Q: What does RPA on RPBE's orbitals, for r2SCAN+rVV10's lowest face give for CaCdO2 (R-3m)?
A: The E_surf (RPA) is 0.80 J/m2.

Task: estimate the RPA on RPBE's orbitals, for r2SCAN+rVV10's lowest face result for ordered Hf0.5Zr0.5C (P4/mmm).
Answer: E_surf (RPA) 2.04 J/m2

Q: What does RPA on RPBE's orbitals, for r2SCAN's lowest face give for ordered Zr0.5Ti0.5N (R-3m)?
A: The E_surf (RPA) is 1.75 J/m2.

Task: estimate the RPA on RPBE's orbitals, for r2SCAN+rVV10's lowest face result for TaNb3In2C2 (P3m1).
Answer: E_surf (RPA) 2.13 J/m2

Task: estimate the RPA on RPBE's orbitals, for r2SCAN's lowest face result for rock salt magnesium oxide.
Answer: E_surf (RPA) 1.05 J/m2

Q: What does RPA on RPBE's orbitals, for r2SCAN+rVV10's lowest face give for TiPt2Cu (I4/mmm)?
A: The E_surf (RPA) is 2.26 J/m2.

Q: What does RPA on RPBE's orbitals, for r2SCAN+rVV10's lowest face give for KScO2 (R-3m)?
A: The E_surf (RPA) is 0.70 J/m2.

Task: estimate the RPA on RPBE's orbitals, for PBEsol's lowest face result for VCr (Pm-3m).
Answer: E_surf (RPA) 3.14 J/m2